Simulation summary

At the LC-ωPBE-D3(BJ)/SMD//B3LYP-D4 level, the aqueous cleavage of the Si-H bond of Si(OSiH3)3-H (a cluster model of silicon's native oxide) by water (3 further explicit waters, in pure water, associative path) (remark: this method missed its lab check) shows a Δ‡G at 25 °C (greatest increase from the reactants or any preceding local minimum) of 112.8 kJ mol⁻¹ and a log10 of the per-bond transition state theory rate in s⁻¹ at 25 °C in pure H2O of -7.0.
According to ωB97M-V/C-PCM//B3LYP-D4, the HF₂⁻-induced splitting of the Si–N bond of the water-solvated silicon nitride cluster Si(NH₂)₂F-NHSiH₃ (plus 3 explicit H2O, etchant conc. 1 M, proceeding associatively on a path other than the lowest found) (remark: this method missed its lab check; ωB97M-V's Si-N barriers are far below those from measured etch rates) has a Δ‡G at 25 °C (greatest increase from the reactants or any preceding local minimum) of 60.5 kJ mol⁻¹.
At the ωB97M-V/SMD//B3LYP-D4 level, the aqueous cleavage of the Si-N bond of Si(NH2)3-NHSiH3 (a cluster model of silicon nitride) by HF with H3PO4 (3 further explicit waters, etchant at 1 mol/L, its parts already together, associative path) (remark: this method missed its lab check; probably overstates the barrier, as another protonated group would leave first; ωB97M-V's Si-N barriers are far below those from measured etch rates) shows an effective activation Gibbs energy at 25 °C (maximum rise above the lowest preceding minimum, reactants and off-path minima included) of 98.5 kJ mol⁻¹ and a per-bond log10 TST rate (rate in s⁻¹) for 1 M preassociated etchant at T = 25 °C of -4.5.
At the LC-ωPBE-D3(BJ)/SMD//B3LYP-D4 level, the aqueous cleavage of the Sn-O bond of Sn(OH)3-OZn(OH)(H2O)2 (a cluster model of an oxide of In, Ga, Zn or Sn, such as IGZO or ITO) by HCl (extra explicit H2O: 3, etchant: 1 M and pre-associated, path: alternative to the lowest found, first step: metal binds the incoming group) (remark: this method missed its lab check; the metal has fewer neighbors than in many solids, so may react far more easily than its film; the metal may hold too few waters; ωB97M-V's barriers on metals are below measured ones; forms with a further bridge, which can be much lower, were left out) shows a Δ‡G at 25 °C (greatest increase from the reactants or any preceding local minimum) of 56.2 kJ mol⁻¹.
According to LC-ωPBE-D3(BJ)/SMD//B3LYP-D4, the hydrolytic cleavage of the Ge-Ge bond of GeH(GeH₃)₂-GeH₃ in liquid water (cluster model for Ge) (alternative direct route with no adduct rather than the lowest route found, in neat water with 3 additional explicit waters) (remark: this method missed its lab check; rough, as a constrained structure stands in for a saddle; ωB97M-V's barriers for Ge and SiGe are far above those from measured etch rates) has a Δ‡G at 25 °C (greatest increase from the reactants or any preceding local minimum) of 196.4 kJ mol⁻¹.
According to PBE0-D3(BJ)/SMD//B3LYP-D4, the aqueous cleavage of the Si-P bond of SiH2(OH)-PH2 (a cluster model of phosphorus-doped silicon) by HF (microsolvated by 3 extra waters, 1 mol/L etchant, associative route) (remark: this method missed its lab check) has a Δ‡G at 25 °C (greatest increase from the reactants or any preceding local minimum) of 54.2 kJ mol⁻¹ and a log10 of the Eyring rate constant per bond (s⁻¹) at 25 °C and 1 M etchant of 3.3.
At the r²SCAN-D4/SMD//B3LYP-D4 level, the aqueous cleavage of the B-O bond of B(OH)2-OSi(OH)3 (a cluster model of borosilicate glass) by water (helped by NH4⁺) (3 further explicit waters, etchant at 1 mol/L, an alternative to the lowest path found, associative path) (remark: this method missed its lab check) shows a Δ‡G at 25 °C (greatest increase from the reactants or any preceding local minimum) of 56.2 kJ mol⁻¹.
At the ωB97M-V/SMD//B3LYP-D4 level, the aqueous cleavage of the Ge-F bond of [GeF5-F]²⁻ by OH⁻ (dissociative route in 1 M etchant with 3 extra explicit solvent waters) (remark: this method missed its lab check; continuum solvation is poor at so high a charge; rough, as its top isn't a saddle) shows a Δ‡G at 25 °C (greatest increase from the reactants or any preceding local minimum) of 142.7 kJ mol⁻¹, a log10 of the Eyring rate constant per bond (s⁻¹) at 25 °C and 1 M etchant of -12.2 and a per-bond log_10(k_TST/L mol⁻¹ s⁻¹) at 25 °C in the dilute limit of -12.2.
At the ωB97M-V/C-PCM//B3LYP-D4 level, In–As bond oxidation in In(OH)₂(H₂O)-AsH₂ (InAs cluster model) by aqueous H₂O₂ (microsolvated by 3 additional H2O, c(etchant) = 1 mol/L, oxidation in multiple steps) (remark: this method missed its lab check; B3LYP-D4 and ωB97M-V disagree, so the saddle may be misplaced; probably too high, as this functional overestimates saddles with a long O-O bond; the metal has fewer neighbors than in many solids, so may react far more easily than its film; the metal may hold too few waters; ωB97M-V's barriers on metals are below measured ones) shows a Δ‡G at 25 °C (greatest increase from the reactants or any preceding local minimum) of 137.2 kJ mol⁻¹ and a log10 of the Eyring rate constant per bond (s⁻¹) at 25 °C and 1 M etchant of -11.2.
At the r²SCAN-D4/SMD//B3LYP-D4 level, the aqueous cleavage of the Si-O bond of Si(OPO(OH)2)(OSiH3)2-OSiH3 (a cluster model of SiO2) by water (3 further explicit waters, in pure water, associative path) (remark: this method missed its lab check) shows a Δ‡G at 25 °C (greatest increase from the reactants or any preceding local minimum) of 68.9 kJ mol⁻¹ and a log10 of the per-bond transition state theory rate in s⁻¹ at 25 °C in pure H2O of 0.7.
According to r²SCAN-D4/SMD//B3LYP-D4, the aqueous-phase reaction of F⁻/NH₄⁺ with the low-k OSG model cluster Si(CH₃)₃–OSiH₃ that breaks the Si–O bond (microsolvated by 3 additional waters, 1 M etchant with its components preassociated, direct no-adduct channel other than the lowest identified) (remark: this method missed its lab check) has a Δ‡G at 25 °C (greatest increase from the reactants or any preceding local minimum) of 84.4 kJ mol⁻¹.
According to ωB97M-V/SMD//B3LYP-D4, the Ge-O bond-breaking step for Ge (cluster model GeH₂(GeH₃)-OH) reacting with H₃PO₄ in water (microsolvated by 3 extra waters, 1 mol/L etchant, associative route) (remark: this method missed its lab check) has a Δ‡G at 25 °C (greatest increase from the reactants or any preceding local minimum) of 47.7 kJ mol⁻¹, a log10 of the Eyring rate constant per bond (s⁻¹) at 25 °C and 1 M etchant of 4.4 and a per-bond log_10(k_TST/L mol⁻¹ s⁻¹) at 25 °C in the dilute limit of 4.4.